Computed values

ScVGe2Si2 (#38) by PBEsol => cell length a 3.637 Å, b 3.616 Å, cell parameter along the c axis 13.91 Å, calculated density 5.396 g cm⁻³, average nearest-neighbor distance 2.552 Å, closest atom–atom distance 2.451 Å
alpha-caesium chloride(110) surface (#221), film thickness 5.8 Å by HSE06@PBE => electron affinity 0.9 eV
Ti2CdPb (Pmmm), In substituting for Cd, 1 in 8 by PBE => substitution energy E_sub -0.2 eV
wurtzite SiGe (P63mc) by PBE => cell length a 3.944 Å, cell parameter along the c axis 6.510 Å, calculated density 3.815 g cm⁻³, average nearest-neighbor distance 2.420 Å, minimum interatomic distance excluding H atoms 2.420 Å
GeAlAsSe (#123) by optB88-vdW => electronic density of states near the Fermi level (within about 0.2 eV) 0.228 states/eV per atom
LaScGe2Si2 (#3) by PET-OMAD-S (machine-learned potential) => heat of formation -0.5 eV atom⁻¹
CoAgAs4 (P21/c) by PBEsol => electronic density of states near the Fermi level (within about 0.4 eV) 0.455 states/eV per atom
anti-ThCr2Si2-type La2BiO2 by r2SCAN => calculated band gap Eg 0.0 eV
VTaC2 (#123) by PBE => electronic density of states near the Fermi level (within about 0.2 eV) 0.511 states/eV per atom, ⟨vF⟩ 5.116 10⁵ m/s, GH 214.6 GPa, Hill-averaged Young's modulus 522.7 GPa, C11 588.8 GPa, C12 224.3 GPa
K, (110) film, about 11 Å thick, with Pb for the outermost K by PBE => work function Φ 4.3 eV
CoNiSi4 (P4/mmm), neutral Si-on-Co antisite, 24-atom cell by PBEsol => avg. 1NN radial relaxation around the defect (+ outward, − inward) 0.115 Å, max. displacement of host atoms 0.115 Å
Mg3Sn2SiN6 (P31m) by PET-OMat-S+D3(BJ) (machine-learned potential) => bulk modulus B 131 GPa